Calculated properties

the GeF3-SnH3 + H2O2 reaction in water (Ge–Sn bond oxidation, cluster model of GeSn) (microsolvated by 3 additional H2O, c(etchant) = 1 mol/L, oxidation in multiple steps) was studied in r2SCAN-D4/SMD//B3LYP-D4 (remark: this method missed its lab check), where its Gibbs energy of the fourth transition state relative to the separated reactants (Sn-O forms and Sn-O breaks, 25 °C) equals 57.5 kJ/mol, its Gibbs energy of the fourth intermediate relative to the separated reactants (with the bond broken and nothing in its place, 25 °C) equals 35.2 kJ/mol, its Gibbs energy of the fifth transition state relative to the separated reactants (Ge-O forms and O-O breaks, 25 °C) equals 52.3 kJ/mol and its Gibbs energy of the product complex relative to the separated reactants (25 °C) equals -366.5 kJ/mol.